Computed values

We ran DFT (PBE) on PtIrNi2Si4 (Pm) and found that its density is 9.360 g/cm³, its mean distance to the nearest neighbour is 2.357 Å, its lattice constant a is 5.307 Å, its lattice constant b is 3.462 Å, its lattice constant c is 5.958 Å and its β of the conventional cell is 90.11 °.
When NaI (Fm-3m) is calculated with DFT (r2SCAN), the density is 3.718 g/cm³, the mean distance to the nearest neighbour is 3.223 Å, the lattice constant a is 6.446 Å and the mean distance from the Na site to its 6 nearest neighbours is 3.223 Å. In the lab, it shows a density of 3.67 g/cm³ (undoped) and a = 6.46 Å (300 K).
We ran DFT (r2SCAN) on Pb3Nb2SnO9 (Pm) and found that its density is 7.583 g/cm³, its mean distance to the nearest neighbour is 2.051 Å, its lattice constant a is 6.079 Å, its lattice constant b is 3.873 Å, its lattice constant c is 10.07 Å and its β of the conventional cell is 98.72 °.
When Al6Sb5As (Pm) is calculated with DFT (PBEsol), the density is 4.150 g/cm³, the mean distance to the nearest neighbour is 2.600 Å, the lattice constant a is 7.452 Å, the lattice constant b is 4.309 Å, the lattice constant c is 10.54 Å and the β of the conventional cell is 90.06 °.
We ran DFT (PBE) on hexagonal close-packed Nb and found that its density is 8.306 g/cm³, its mean distance to the nearest neighbour is 2.862 Å, its lattice constant a is 2.862 Å, its lattice constant c is 5.237 Å and its mean distance from the Nb site to its 12 nearest neighbours is 2.979 Å. Experiment gives Nb (bcc, Im-3m) a density of 8.578 g/cm³ (single crystal).
When BiInSe2Te (R3m) is calculated with PBE+D3(BJ), the density is 7.138 g/cm³, the mean distance to the nearest neighbour is 2.851 Å, the lattice constant a is 4.155 Å, the lattice constant c is 28.44 Å and the mean distance from the In site to its 6 nearest neighbours is 2.910 Å.
When HgB2ZrO6 (R-3) is calculated with DFT (PBE), the density is 5.788 g/cm³, the mean distance to the nearest neighbour is 1.565 Å, the lattice constant a is 5.019 Å, the lattice constant c is 16.16 Å and the mean distance from the Hg site to its 6 nearest neighbours is 2.453 Å.
We ran DFT (PBE) on Ag2Si2O5 (P2) and found that its density is 4.311 g/cm³, its mean distance to the nearest neighbour is 1.791 Å, its lattice constant a is 6.631 Å, its lattice constant b is 4.980 Å, its lattice constant c is 8.852 Å and its β of the conventional cell is 112.0 °.
When Cr3MoO12 (P4mm) is calculated with DFT (r2SCAN), the density is 3.342 g/cm³, the lattice constant a is 4.940 Å and the mean distance from the Cr site to its 5 nearest neighbours is 1.738 Å.
We ran rev-vdW-DF2 on ScB2N3 (Amm2) and found that its density is 3.197 g/cm³, its mean distance to the nearest neighbour is 1.547 Å, its lattice constant a is 5.307 Å, its lattice constant b is 2.696 Å, its lattice constant c is 15.77 Å and its mean distance from the Sc site to its 3 nearest neighbours is 2.026 Å.
We ran DFT (PBE) on NiCr3C4 (Pmmm) and found that its density is 6.372 g/cm³, its mean distance to the nearest neighbour is 2.034 Å, its lattice constant a is 2.912 Å, its lattice constant b is 4.104 Å, its lattice constant c is 5.728 Å and its mean distance from the Ni site to its 6 nearest neighbours is 2.047 Å.
We ran DFT (PBEsol) on TiW2MoSi8 (Cmmm) and found that its density is 7.571 g/cm³, its mean distance to the nearest neighbour is 2.607 Å, its lattice constant a is 4.536 Å, its lattice constant b is 7.872 Å, its lattice constant c is 9.045 Å and its mean distance from the Ti site to its 10 nearest neighbours is 2.614 Å.